## VBa2S4 in P21/m, (001) surface, top layer Ba, then S, from the bulk band edges
HSE06 results
valence band maximum below the vacuum level: 4.29 eV

## scheelite-type ZrSiO4, (110) surface, top layer 2 O, then ZrSi, from the bulk band edges
HSE06 results
valence band maximum below the vacuum level: 8.57 eV